First-principles data

compound & symmetry & functional & result \\
\hline
DyCuS2 & Pnma & r²SCAN & mean Bader basin volume (Dy) 15.5 Å³; mean Bader basin volume (Cu) 13.3 Å³; mean Bader basin volume (S) 26.8 Å³ \\
Mg$_{23}$Ce$_6$Si & Fm$\bar{3}$m & r²SCAN & electrons per atom (filled shells, Ce 5d) 2.8; band centre from the Fermi level (filled shells, Ce 5d) -1.23 eV; electrons per atom (filled shells, Ce 4f) 1.1; band centre from the Fermi level (filled shells, Ce 4f) -0.45 eV; electrons per atom (filled shells, Si 3p) 3.0; band centre from the Fermi level (filled shells, Si 3p) -1.49 eV \\